Simulation summary

According to r2SCAN+rVV10, the etch step (*Si)SiF3 + F(g) → *Si• + SiF4(g) (F• breaking the last Si-Si back bond) on Si(111), with one H on each top Si atom (1.15 nm² cell) (remark: this method missed its lab check on barriers; its electronic state is in doubt; no saddle was found; semilocal DFT tends to lower or remove radicals' barriers) has a maximum energy climb along the path through desorption, from any state to a later one of 0.22 eV.
At the r2SCAN molecular dynamics level, one impact of a neutral 5 eV O atom on clean TiN(100) (incidence angle 0°, b = 1.08 Å from the topmost N and b = 1.12 Å from Ti 0.2 Å below the top, T_slab = 0 K, depth below the uppermost host atom, negative above) (remark: the total energy wasn't well conserved; one trajectory, not a mean) shows a potential energy change at 44.6 fs of -0.98 eV, a potential energy change at 54.7 fs of -1.21 eV, a potential energy change at 81 fs of -1.62 eV, a potential energy change at 175.3 fs of 0.19 eV, a potential energy change at 263.5 fs of -3.07 eV and a potential energy change at 306 fs of -2.01 eV.
At the HSE06-D3(BJ) on r2SCAN+rVV10 geometries level, a SnSSe (S-Sn-Se from the bottom) on PtSe2 bilayer midway between AbC AcB and AbC BaC stacking (sites labeled bottom to top, uppercase for anions and lowercase for cations, strained to the same lattice parameter) (remark: not checked against measurements; sensitive to the layer spacing, which this method didn't relax) shows a ΔE vs. AbC AcB stacking of 24.55 meV per unit cell.
At the r2SCAN+rVV10 level, the reaction O-H* + SiH(NMe2)3 → O-SiH(NMe2)2* + HNMe2 (first ligand exchange) on hydroxylated wurtzite ZnO(10-10) with 3.0 singly coordinated (terminal) OH, 3.0 bridging OH and 3.0 H2O per nm² (surface cell area 1.34 nm²) (remark: this method missed its lab check on barriers; a higher saddle may lie on the way; a lower path may exist; the by-product is still bonded) shows a reverse reaction barrier relative to the adsorbed product state of 0.18 eV.
At the rev-vdW-DF2 level, the band of the symmetric C-H stretch of CH3 bonded to C (one mode per cell) at the reacting site after the step N-H* + Ru(EtCp)(dmpd) → N-Ru(EtCp)* + Hdmpd (dmpd = 2,4-dimethylpentadienyl) on β-Si3N4(0001) with 6.0 NH2 and 6.0 NH per nm² (1.5 nm² cell) (remark: the product may have lower forms) shows an average bond length for the stretching mode of 1.102 Å.
According to RPBE on rescaled r2SCAN geometries, a freestanding (100) thin film (t = 0.74 nm) of dinickel silicide (Pnma, orthorhombic) (18 atomic planes thick, nickel outermost on each side, initially 0.63 Å from the nickel plane beneath) has a N(E_F) of 0.648 states/(eV atom).
At the PBEsol ΔSCF on r2SCAN+rVV10 geometries level, a surface Ti atom (bonded to 5 O, and to F of the adsorbate; 1.5 Å below the adsorbate-free surface's top heavy atom) beside reacted HF (split into F (on Ti) and H (on O)) on hydroxylated anatase TiO2(001) slab with 4.7 terminally bound OH per nm² of surface (surface concentration Γ = 0.78 nm⁻²) (remark: its lab check passed, but had no case like this; the real surface's full reconstruction is left out; its calibration, in a metal, may not carry over; other products may be lower; less sure for a transition metal in a compound) shows a Ti 2p3/2 core ionization energy (relative to the vacuum level of the surface with no adsorbate, calibrated using one experimental peak) of 463.03 eV.
At the RPBE//rev-vdW-DF2 level, Si2Cl6 adsorbed on the mixed cobalt/silicon-terminated (100) face of CoSi already covered with 6.8 chlorine atoms per square nanometer (1.17 nm² surface supercell) (remark: the same calculation in rev-vdW-DF2 missed its lab check on clean surfaces) shows a ΔE_ads (negative for stable adsorption) of 0.37 eV.
According to LAK on r2SCAN geometries, InGaZnO4 (R3m) with Re on 11.1% of the In sites (1.4×10²¹ cm⁻³) (crystal with Ga and Zn in separate layers, periodic array of neutral dopants, at the undoped r2SCAN lattice, no spin-orbit coupling) (remark: not checked against measurements) has a mean energy of the minority-spin Re d level in the conduction band above the valence band edge of 3.91 eV, a lower edge of the minority-spin Re d resonance in the conduction band relative to the valence band maximum of 3.74 eV, a maximum energy of the minority-spin Re d level within the conduction band above the VBM of 4.33 eV, an electron filling of the minority-spin rhenium d level within the conduction band of 0.0 % and a share on Re of the minority-spin Re d level in the conduction band of 66 %.
At the HISS level, Ag(Hf) in ordered Hf0.5Zr0.5O2 (Pc, monoclinic) (spin magnetic moments of 1 and 0 μB in charge states -2 and -3, respectively) (remark: such values missed their lab check) shows a luminescence band width at 0 K for capture of an electron by the defect with charge -2 of 0.60 eV.
At the HISS level, the N-for-O substitution in amorphous Ga-Zn oxide with 5 Ga to every 1 Zn (for E_F at the conduction band minimum and ½N2 and ½O2 reservoirs, at the oxygen site formerly bound to gallium at 1.81 and 1.92 Å and zinc at 2.02 Å) (remark: a learned potential made the glass; not checked against measurements, and a related check on crystals missed; a single hole may be bound too weakly; one site in one model) shows an E_form, charge state 0 of 4.54 eV.
At the r2SCAN+rVV10 level, the reaction O-H* + BCl3 → O-BCl2* + HCl (first ligand exchange) on hydroxylated monoclinic HfO2(-111), with 2.3 terminal OH and 2.3 bridging OH per nm² (1.31 nm² cell) (remark: this method missed its lab check on barriers; a higher saddle may lie on the way; other bonds change too; the saddle may be that of another motion) shows an activation energy E_a measured from the adsorbed state of 0.84 eV.
According to r2SCAN+rVV10, ZrO2:Ti (Pca2₁, Ti on 12.5% of cation sites) ((111) thin film, in-plane biaxial strain +2%, one Zr28Ti4O64 quasirandom supercell, homogeneous ferroelectric switching with the path passing through the tetragonal polymorph) (remark: the polar phase is strongly distorted) has a volume per cation site at the transition state of 34.00 Å3 and a computed E_gap (at the transition state) of 3.46 eV.
According to binary-encounter-Bethe (BEB) theory on G0W0 levels//ωB97X-D3(BJ), gaseous TeH(OSiMe3) (name: hydrido(trimethylsiloxo)tellurium) (remark: not checked against measurements) has a total electron-impact ionization cross section at 70 eV of 20.2 Å², a total electron-impact ionization cross section at 100 eV of 19.3 Å², a total electron-impact ionization cross section at 200 eV of 14.9 Å², a total electron-impact ionization cross section at 500 eV of 8.51 Å² and a total electron-impact ionization cross section at 1000 eV of 5.10 Å².
At the r2SCAN meta-GGA level, the N(i)-N(i) associate in alpha-gallium nitride (q = +1, point group C1) shows a mean distance from N to 2 N neighbours for the other of the defect's two N of 1.376 Å, a mean nitrogen-nitrogen distance to 2 neighbours for one of the two nitrogen atoms of the defect of 1.379 Å and a total spin magnetic moment of 1 μ_B.
According to r2SCAN meta-GGA, the F-43m GaP host with cadmium incorporated at 1.56% of the gallium lattice positions (3.9×10²⁰ cm⁻³) (neutral dopants arranged periodically, fixed undoped r2SCAN cell, without spin-orbit interaction) (remark: the same calculation in HSE06 missed its lab check) has a hole optical mass from rigid-band filling of the pure host to the same carrier concentration of 0.440 m₀ and a ħω_p (unscreened, undoped host in the RBA, equal hole density) of 1.10 eV.
At the r2SCAN+rVV10 level, one C atom + pristine 1L-MoS2 (1H phase, no substrate) (saddle-point configuration for penetration) (remark: bonds of the sheet break open) shows an energy cost of deforming the sheet of 3.34 eV and a total magnetic moment of 2 μ_B.
According to G0W0@ωB97X-D3(BJ)//ωB97X-D3(BJ), gaseous PtBr(CO) (name: bromo(carbonyl)platinum) (remark: not checked against measurements) has an ionisation energy of occupied level 7, counted from the highest, degenerate levels grouped of 12.2 eV, an ionisation energy of occupied level 8, counted from the highest, degenerate levels grouped of 17.2 eV, an ionisation energy of occupied level 9, counted from the highest, degenerate levels grouped of 17.8 eV, an ionisation energy of occupied level 10, counted from the highest, degenerate levels grouped of 20.3 eV, an ionisation energy of occupied level 11, counted from the highest, degenerate levels grouped of 23.1 eV and an ionisation energy of occupied level 12, counted from the highest, degenerate levels grouped of 36.1 eV.
According to HISS, N_O defect near the interface between amorphous Al2O3 and the amorphous In3GaZn2O8 beneath it (distance to interface 1 = 2.4 Å, in a-In3GaZn2O8, nearest neighbors 2 × Ga, 1 × Zn) (remark: one site in one model; a metastable level in HSE06; the glass itself may hold the carrier; includes a wider rearrangement of the stack; not converged with the cell's size; its depth differs with its charge; the same calculation in HSE06 missed its lab check) has a +5/+4 CTL referenced to the VBM of amorphous In3GaZn2O8 of 2.47 eV.
At the r2SCAN meta-GGA level, InAlP2 (P-4m2) with Mg on 3.12% of the In sites (3.4×10²⁰ cm⁻³) (ordered alloy, periodic array of neutral dopants, at the undoped r2SCAN lattice, site symmetry -42m) (remark: not checked against measurements) shows a ⟨d_NN⟩ around Mg of 2.509 Å, an off-centre displacement of magnesium of 0.00 Å and a ⟨d_NN⟩ of the replaced atom in the pure host of 2.538 Å.
At the PBEsol + harmonic transition-state theory on rescaled r2SCAN geometries and vibrations level, helium diffusing interstitially in vanadium disilicide (P6_222, hexagonal) (in a 1 bar helium atmosphere, along [001] where transport is fastest, solute assumed to remain dilute and form no compounds) (remark: not checked against measurements; rough, as the barrier is comparable to kT; reaching this path from the most stable site may cost more) shows a log₁₀ of the permeability Φ (atoms m⁻¹ s⁻¹) at 100 °C of -52.8, a log₁₀ of the permeability Φ (atoms m⁻¹ s⁻¹) at 400 °C of -22.1 and a log₁₀ of the permeability Φ (atoms m⁻¹ s⁻¹) at 800 °C of -7.8.
At the DFT (PBEsol) level, the band of the Si-O stretch of OH bonded to Si (mixed with the bend of OH bonded to Si; motion of the slab's own bonds; the lower in wavenumber of 2 such; 3 modes per cell) at the reacting site before the step O-H* + HfCl4 → O-HfCl3* + HCl on Si0.5Ge0.5(100), dimers OH-terminated on Si and H-terminated on Ge, alternating sides along the row (1.2 nm² supercell) (remark: one random arrangement of the alloy) shows an average bond length for the stretching mode of 1.670 Å.
At the r2SCAN+rVV10//rev-vdW-DF2 level, the surface reaction HCOOH* → HCOO* + H* on the (211) face of iridium at an initial methylcyclopentadienyl (MeCp) coverage of 1.6 nm⁻² (1.82 nm² surface supercell) (remark: not checked against measurements) shows a ΔE of reaction with adsorbates at infinite separation of -1.39 eV.
According to binary-encounter-Bethe (BEB) theory on G0W0 levels//ωB97X-D3(BJ), gaseous TiF3(NH3) (name: amminetrifluorotitanium) (remark: not checked against measurements) has a peak total electron-impact ionisation cross-section of 10.3 Å² and an electron energy E_max at peak ionization cross section of 104 eV.
According to rev-vdW-DF2, the band of the O-H stretch of weakly hydrogen-bonded OH bonded to Si (the highest in wavenumber of 3 such; 2 modes per cell) at the reacting site after the step Zr-O-H* + HfCl4 → Zr-O-HfCl3* + HCl (earlier: ZrCl4 binds at O-H and loses Cl as HCl, then H2O replaces the grafted group's Cl with OH, releasing HCl (three times)) on Q³ α-cristobalite SiO2(101) surface (4.9 SiOH nm⁻²) (1.6 nm² supercell) (remark: such values missed their lab check in r2SCAN+rVV10; the product may have lower forms) has an intensity-weighted band center in the harmonic approximation of 3613 1/cm.
According to r2SCAN meta-GGA, the Al(Ge)-P(Ge) associate in hexagonal germanium dioxide (charge 0, C1 symmetry, local vibrational mode: the 3rd highest of 12, mainly a stretch of O-P) has a kinetic energy distribution (KED) fraction for the more strongly contributing of 2 O atoms located 1.55 Å from the defect P of 0.62, a fractional contribution of the defect's phosphorus atom to the kinetic energy of the mode of 0.17, a squared amplitude of the normalised mass-weighted eigenvector on one O atom at a distance of 1.50 Å from the defect P of 0.05 and a KE(O)/KE(mode) for O at 1.55 Å from defect P (lower ratio of 2 such atoms) of 0.04.
According to r2SCAN meta-GGA, a Ga atom (bonded to 5 O; to 4 O without the defect; 3.49 Å from the defect) at interstitial H (charge +1; as a hydroxyl; nearest metals Zn at 2.3 Å, Zn at 2.4 Å, Ga at 2.4 Å, Ga at 2.5 Å and In at 3.0 Å) in non-crystalline In–Ga–Zn oxide with [In]:[Ga]:[Zn] = 2:3:1 (remark: not checked against measurements; a learned potential made the glass; without the cell's charged background, about 0.2 eV higher per unit of positive charge; with the core hole its sign may differ) has an initial-state contribution to the Ga 1s binding energy shift from the average over Ga atoms in the defect-free film of -0.42 eV and a Ga 1s binding energy shift in the initial-state approximation, relative to the same atom without the defect of 0.02 eV.
According to PBEsol on r2SCAN+rVV10 geometries, a shorted capacitor of wurtzite AlN (0001) between Pt(111) electrodes (8 cation planes thick, fcc Pt strained to fit the film, single domain, with 1/3 F added for each outermost cation at its top interface, polarized away from the top interface) (remark: not checked against measurements; an interface reacted; an electrode reconstructed in the reference capacitor; includes any change in the interface's reconstruction) has an energy change from the stoichiometric interface (relative to F2 at 0 K, uncorrected) of -1.32 eV per F added.
At the transition-state theory with Eckart tunneling on ωB97M-V//ωB97X-D3(BJ) level, the reaction of GeCl3NH2 with NH3 to form GeCl2(NH2)2 and HCl in the gas phase (remark: this method missed its lab check on rates) shows a log10 P_rxn (per collision, T = 100 °C, high-pressure limit) of -10.1, a log10 P_rxn (per collision, T = 200 °C, high-pressure limit) of -9.1, a log10 P_rxn (per collision, T = 300 °C, high-pressure limit) of -8.4 and a log10 P_rxn (per collision, T = 400 °C, high-pressure limit) of -7.9.
At the r2SCAN meta-GGA level, Cl on O's site in amorphous In-Ga-Zn oxide (In:Ga:Zn = 1:3:2) (remark: a learned potential made the glass; not checked against measurements) shows a standard deviation over sites of the Fermi level, counted upwards from the conduction band minimum, at which the ion takes two electrons and parts into a neutral O vacancy and a distant ion (charge +1) of 0.24 eV.
According to r2SCAN on r2SCAN+rVV10 geometries, reacted SO2 (split into 2 × O (on Si and Ti) and S (on Si and Ti)) on clean C54 TiSi2(001) surface (surface concentration Γ = 0.64 nm⁻²) (remark: the thin slab distorts; the surface is metastable, as it has a lower form; other products may be lower) has a Φ_(surface+adsorbate) of 4.19 eV.
According to r2SCAN ΔSCF on HSE06 geometries, an added O atom (bonded to 3 Ga at 1.92 to 1.93 Å; 1.2 Å into the GaN from the interface at the N face (000-1) of GaN) at an N dangling bond (backed by three Ga) with O in place of the N (charge 0; 1.2 Å into the GaN from the interface at the N face (000-1) of GaN) in a stack of Al2O3 on (0001)-oriented GaN (remark: atoms' shifts narrowly missed their lab check; one small model of the interface; the glass has partly ordered; includes this model's interface dipole) has a ΔE_B(O 1s) referenced to the average line position inside the a-Al2O3 layer without the defect of -0.32 eV.